Calculated properties

Compound & System & Theory & Remark & Result & experimental value \\
\hline
monolayer InSe on NbC(100) & - & r²SCAN+rVV10 with HSE06 band edges & this method failed a lab check: a barrier's change between two contacts, against spectra & ΦBn -0.014 eV; ΦBp 2.426 eV & - \\
Fm-3m ZrO2(110) on Pnma MoO3(100) & - & r²SCAN+rVV10 with HSE06 band edges & - & VBM of ZrO₂ relative to MoO₃ 2.16 eV; CBM of ZrO₂ relative to MoO₃ 3.95 eV & - \\
NbB on c-BN(001) & - & r²SCAN with HSE06 band edges & this method failed its lab check & ΦBn 2.66 eV; ΦBp 3.12 eV & - \\
film of crystalline Hf₃Nb on a-HfO₂, with 2 O/nm² at the interface & - & r²SCAN with HSE06 band edges & a learned potential made the glass; doubtful & ΦBp 4.33 eV & - \\
Co3Pt on amorphous SiO2 & - & r2SCAN & a learned potential made the glass & effective workfunction Φ_eff 4.502 eV; Φm of the separated electrode 4.639 eV; ideal work of separation with unrelaxed surfaces 0.826 J m-2 & - \\
cubic lanthanum hafnate (110)/rhombohedral Sb₂TeSe₂(0001) stack & - & r²SCAN+rVV10 with HSE06 band edges & - & VBM of La₂Hf₂O₇ relative to Sb₂TeSe₂ -1.65 eV; CBM of La₂Hf₂O₇ relative to Sb₂TeSe₂ 3.76 eV & - \\
rhombohedral trinickel diselenide (011̄2) on a tetragonal silver indium selenide (110) substrate & - & r²SCAN+rVV10 & this method failed a lab check: work of separation & work of separation 0.97 J m-2 & - \\
scandium trialuminide/AlGaAs₂(110) stack & - & r2SCAN & - & interface energy E_int -0.35 J m-2 & - \\
Zn in place of Ga at the interface of TiN(111) on GaN(10-10) & 3.03×10¹⁴ per cm² & r2SCAN & the reference site may not be converged; a lone dopant may differ; an idealized interface; this method failed its lab check on Si and Ge & segregation energy from bulk GaN -1.55 eV & - \\
tetragonal BaZrN₂(001) on a pyrite-type platinum diarsenide (100) substrate & - & r²SCAN+rVV10 & - & work of separation 1.02 J m-2; shortest interfacial contact distance 1.93 Å; dipole-induced potential shift at the interface -3.75 eV & - \\
film of tetragonal titanium hydride (112) on tetragonal Si₃Ge(112) [diamond structure (110)] & - & r²SCAN+rVV10 with HSE06 band edges & this method failed a lab check: a barrier's change between two metals on one substrate & ΦBn 0.65 eV; ΦBp 0.18 eV & - \\
nickel ditelluride/1L palladium disulfide contact & - & r²SCAN+rVV10 with HSE06 band edges & this method failed a lab check: a barrier's change between two contacts, against spectra & ΦBn 0.637 eV; ΦBp 1.60 eV & - \\
thallium(0001)/corundum-type alumina(112̄0) interface & - & r²SCAN+rVV10 & - & equilibrium interface separation deq 2.43 Å & - \\
P-3m1 La2O3(01-11), distorted by relaxation, on Pm-3m FeCo(110) & - & r²SCAN+rVV10 & this method missed its lab check & ion-clamped dielectric constant of the film perpendicular to its plane 4.50 & - \\
gold(111)/zinc oxide (101̄0) interface & - & r²SCAN+rVV10 with HSE06 band edges & - & ΦBn 0.68 eV & Au on ZnO: Schottky barrier for electrons = 0.65 eV (300 K, vacuum cleaved, photoresponse) \\
antifluorite lithium oxide (111) on an orthorhombic lanthanum indate (110) substrate & - & r²SCAN+rVV10 & - & work of separation 0.85 J m-2; shortest interfacial contact distance 1.82 Å; dipole-induced potential shift at the interface -0.56 eV & - \\
strontium(001)/scandium nitride (001) interface & - & r²SCAN+rVV10 & this method failed its lab check & work of separation 0.70 J m-2; effective work of adhesion min(W_sep, 2γ_metal) 0.70 J m-2; equilibrium contact angle 48 ° & - \\
orthorhombic disilicon dinitride oxide (110) on an orthorhombic nickel monosilicide (001) substrate & - & r²SCAN+rVV10 & an idealized interface; this method failed its lab check & inverse interface capacitance 1/Ci (ions frozen) 0.0 m²/F; EOT increase with ions held fixed 0.0 Å & - \\
zircon-type hafnium silicate (101) on a 1L tungsten disulfide substrate & - & r²SCAN+rVV10 & this method missed its lab check & ion-clamped dielectric constant of the film perpendicular to its plane 3.77 & - \\
cubic YPd₃(111) on a hexagonal tungsten disulfide (0001) substrate & - & r²SCAN+rVV10 & - & shortest interfacial contact distance 2.55 Å; dipole-induced potential shift at the interface -0.52 eV & - \\
cubic gallium nitride (110) on a tetragonal Ca₄Sb₂O(001) substrate & - & r²SCAN+rVV10 & - & work of separation 1.68 J m-2; shortest interfacial contact distance 2.30 Å; dipole-induced potential shift at the interface 0.89 eV & - \\
bismuth(0001)/tungsten trioxide (010) interface & - & r²SCAN+rVV10 & this method failed a lab check: a work of adhesion's change between two substrates & work of separation 0.40 J m-2; effective work of adhesion min(W_sep, 2γ_metal) 0.40 J m-2; equilibrium contact angle 73 ° & - \\
Pnma Ru2Si(100) on R3m BaTiO3(11-20) & - & r²SCAN+rVV10 with HSE06 band edges & this method failed a lab check: a barrier's change between two metals on one substrate & ΦBn 0.30 eV; ΦBp 3.37 eV & - \\
tetragonal silver indium selenide (101)/tetragonal silver indium sulfide (101) stack & - & HSE06 & not checked against measurements & VBM of AgInSe₂ relative to AgInS₂ 0.35 eV; CBM of AgInSe₂ relative to AgInS₂ -0.22 eV & - \\
monolayer ZrSe3 on TiN(100) & - & r²SCAN+rVV10 & the sheet didn't stay whole & work of separation without relaxation 1.419 J m-2; interfacial separation d_int 2.834 Å; contact work function 2.865 eV; shift of the vacuum level caused by the 2D overlayer 2.091 eV & - \\
P-31c Ti6O(0001) on Fm-3m Ni(111) & - & r²SCAN+rVV10 & - & work of separation 5.50 J m-2; shortest interfacial contact distance 2.30 Å & - \\
tetragonal tungsten disilicide (001) on an orthorhombic phosphorus(010) substrate & - & r²SCAN+rVV10 & this method failed a lab check: work of separation & work of separation 1.16 J m-2 & - \\
PtSn4 on O-terminated diamond(111) & - & r²SCAN with HSE06 band edges & this method failed its lab check & ΦBn 4.16 eV; ΦBp 1.14 eV & - \\
P-3m1 HfTe2(0001) on I4/mmm Sr2TiO4(110) & - & r²SCAN+rVV10 & this method failed a lab check: work of separation & work of separation 0.35 J m-2 & - \\
monoclinic hafnium oxide (101̄) on a cubic silver bromide (110) substrate & - & r²SCAN+rVV10 & - & work of separation 0.92 J m-2; shortest interfacial contact distance 2.08 Å; dipole-induced potential shift at the interface -0.79 eV & - \\
hexagonal BaAgP(0001)/hexagonal molybdenum diselenide (0001) stack & - & r²SCAN+rVV10 with HSE06 band edges & - & VBM of BaAgP relative to MoSe₂ 1.02 eV; CBM of BaAgP relative to MoSe₂ 0.36 eV & - \\
barium stannate/lanthanum indate, strained to LaInO₃ (001) & - & a dielectric-dependent hybrid + SOC & - & VBM of BaSnO₃ relative to LaInO₃ -0.551 eV; calculated band gap of BaSnO₃ 3.041 eV; calculated band gap of LaInO₃ 4.780 eV & - \\